{"formula": "Bi2La5O12", "sg": "C2/m", "xc": "r2SCAN", "bulk modulus B_0 [GPa]": 121}
{"formula": "Sc6AsS5", "sg": "C2/m", "xc": "r2SCAN", "bulk modulus B_0 [GPa]": 103}
{"formula": "BaPt", "sg": "P63/mmc", "xc": "PBEsol", "bulk modulus B_0 [GPa]": 58}
{"formula": "Sn2MgCaAs4", "sg": "I-4", "xc": "r2SCAN+rVV10", "bulk modulus B_0 [GPa]": 48}